{"compound": "zinc-blende AlAs", "space_group": "F-43m", "system": "Be on Al's site, charge -1", "method": "DFT-HSE06", "distance between Be and its 4 nearest As neighbours [Å]": 2.31, "radial force constant k_r between Be and each of its 4 nearest As neighbours [eV/Å²]": 3.5}
{"compound": "GaAs", "system": "Be_Ga defect, in the q = -1 charge state", "method": "DFT-r2SCAN", "distance between Be and its 4 nearest As neighbours [Å]": 2.29, "radial force constant k_r between Be and each of its 4 nearest As neighbours [eV/Å²]": 3.8}